Computed values

We ran r2SCAN meta-GGA on TiV2B (space group Cmcm, no. 63) and found that its wavelength of the reflectance dip is 430 nm and its reflectivity at the dip is 51 %. We ran r2SCAN meta-GGA on Ir2Al2Si (space group P-3m1, no. 164) and found that its wavelength of the reflectance dip is 540 nm and its reflectivity at the dip is 25 %. We ran r2SCAN meta-GGA on Sr3Pd2Ge4 (space group C2/m, no. 12) and found that its wavelength of the reflectance dip is 650 nm and its reflectivity at the dip is 40 %. When NbCoRhCu (space group F-43m) is calculated with r2SCAN meta-GGA, the wavelength of the reflectance dip is 520 nm and the reflectivity at the dip is 53 %.